Calculated properties

DFT (r2SCAN) run on Fr2CuAgTiTe4 (C222) finished: orientationally averaged electronic relative permittivity εr,∞ = 6.145, directionally averaged long-wavelength refractive index = 2.479